{"formula": "Sc₃Cu₂Zn", "sg": "P4/mmm", "case": "+1% axial strain along [110] at fixed cross-section", "xc": "MACE-MPA-0 (machine-learned potential)", "remark": "without LO-TO splitting", "top zone-centre optical mode [cm-1]": 166}
{"formula": "SrCuAgGeS3Se", "sg": "P1", "case": "at 8 GPa", "xc": "HISS", "remark": "doubtful: this method may have relaxed the cell to another structure than the given one", "frequency of the lowest Γ-point optical mode (negative values denote imaginary frequencies) [cm-1]": 24.39}
{"formula": "Zr₂PtSi₂", "sg": "P4/mbm", "xc": "r2SCAN", "ρ [g/cm3]": 8.566, "average nearest-neighbour interatomic distance [angstrom]": 2.537, "length of lattice vector a [angstrom]": 6.383, "c [angstrom]": 4.128, "avg. NN distance at the Pt site (4 neighbors) [angstrom]": 2.500}
{"formula": "Heusler FeCo₂Ge", "sg": "Fm3̄m", "case": "uniaxially strained by +0.8% along [111]", "xc": "r2SCAN", "frequency of the lowest Γ-point optical mode (negative values denote imaginary frequencies) [cm-1]": 208.7}
{"formula": "Pb2MgS3", "sg": "P-3m1", "xc": "r2SCAN", "calculated band gap [eV]": 0.73}
{"formula": "Rb2LiBi", "sg": "Cmcm", "case": "-2% biaxial strain in the (001) plane", "xc": "HSE06", "remark": "without LO-TO splitting", "top zone-centre optical mode [cm-1]": 419}
{"formula": "NiGaO₃", "sg": "P6₃/mmc", "case": "-0.5% equibiaxial strain in (112̄0)", "xc": "rev-vdW-DF2", "net magnetic moment μ [μ_B/atom]": 0.20}
{"formula": "TaWMo2N4", "sg": "P-3m1", "xc": "r2SCAN-L", "N(E) within ~0.2 eV of E_F [states/eV per atom]": 0.345}
{"formula": "B₄PAs₂Sb", "sg": "Pmm2", "xc": "SCAN+rVV10", "heat of formation [eV/atom]": -0.01}
{"formula": "Co₂GaAl", "sg": "Fm3̄m", "xc": "r2SCAN", "N(E) within ~0.2 eV of E_F [states/eV per atom]": 0.499, "mean Fermi speed [10⁵ m/s]": 2.853, "Hill-averaged shear modulus G_H [GPa]": 108.5, "Young's modulus (Voigt–Reuss–Hill average) [GPa]": 276.0, "stiffness matrix element C11 [GPa]": 292.7, "stiffness matrix element C12 [GPa]": 156.3}
{"formula": "Au3Ga", "sg": "Pm-3m", "xc": "PBEsol+D3(BJ)", "N(E) within ~0.4 eV of E_F [states/eV per atom]": 0.388}
{"formula": "BaLa2Pt3Sn3", "sg": "R32", "xc": "PBEsol", "heat of formation [eV/atom]": -0.88}
{"formula": "BaScAgS₂Se", "sg": "Cmcm", "case": "under 3 GPa pressure", "xc": "TASK", "calculated E_g (direct) [eV]": 2.052}
{"formula": "Ta₂Se₃", "sg": "P2₁/m", "case": "-2.4% equibiaxial strain in (100)", "xc": "MACE-MPA-0 (machine-learned potential)", "strain energy E_s [meV/atom]": 11.59, "mean in-plane stress (negative in compression) [GPa]": -3.872}
{"formula": "BaRu₂GeP", "sg": "I4mm", "xc": "MS-PBEl", "N(E) within ~0.2 eV of E_F [states/eV per atom]": 0.441}
{"formula": "Zr2N", "sg": "P42/mnm", "xc": "SG4", "volume per atom [Å3/atom]": 15.7}
{"formula": "Ni₂SnO₄", "sg": "Fd3̄m", "xc": "rigid-ion Morse (force field)", "remark": "not the ground state; without LO-TO splitting", "top zone-centre optical mode [cm-1]": 845}
{"formula": "Ag₂In₂SeS₃", "sg": "C2", "xc": "HSE06", "length of lattice vector a [angstrom]": 12.92, "unit cell dimension b [angstrom]": 5.943, "c [angstrom]": 6.007, "ρ [g/cm3]": 5.028, "average nearest-neighbour interatomic distance [angstrom]": 2.516, "conventional-cell β [deg]": 117.3}
{"formula": "Pb₃Ge₁₁", "sg": "R3m", "case": "using the Sn₃Ge₁₁ cell parameters", "xc": "AM05", "N(E) within ~0.4 eV of E_F [states/eV per atom]": 0.112}
{"formula": "HfZrSi₄C₆", "sg": "Cm", "xc": "LAK", "calculated band gap [eV]": 0.93}
{"formula": "RuIn₃", "sg": "P4₂/mnm", "xc": "PET-OMat-S (machine-learned potential)", "remark": "without LO-TO splitting", "top zone-centre optical mode [cm-1]": 234}
{"formula": "PbHg₄Se₄Te", "sg": "I4̄m2", "xc": "PBEsol", "volume per atom [Å3/atom]": 31.8}
{"formula": "GaAl₄N₅", "sg": "Immm", "case": "uniaxially strained by -3% along [010]", "xc": "r2SCAN", "remark": "without LO-TO splitting", "top zone-centre optical mode [cm-1]": 789}
{"formula": "Cd₄Hg₂STe₅", "sg": "P3m1", "case": "+2% biaxial strain in (0001), no Poisson relaxation", "xc": "r2SCAN", "remark": "without LO-TO splitting", "top zone-centre optical mode [cm-1]": 252}